We ran PBEsol ΔSCF on r2SCAN+rVV10 geometries on a Ta atom (bonded to 5 Cl, and to O of the surface) of intact adsorbed TaCl5 on bare (-111) surface of monoclinic ZrO₂ (coverage 0.75 per nm²) (remark: its lab check passed, but had no case like this; its calibration, in a metal, may not carry over; less sure for a transition metal in a compound) and found that its Ta 4f7/2 core ionization energy (relative to the vacuum level of the surface with no adsorbate, calibrated using one experimental peak) is 31.31 eV. We ran RPBE ΔSCF on r2SCAN+rVV10 geometries on a surface Ta atom (bonded to 10 Ta, and to Cl of the adsorbate; 0.1 Å above the adsorbate-free surface's top heavy atom; one of 9 alike) beside the adsorbed product of the step TaCl5 → TaCl4* + Cl* on pristine Ta(110) (coverage 0.81 per nm²) (remark: its lab check passed, but had no case like this; the product may have lower forms) and found that its E_B(Ta 4f7/2) (E_F = 0, calibrated to one experimental line) is 22.12 eV and its XPS chemical shift of Ta 4f7/2 from the substrate component is 0.55 eV.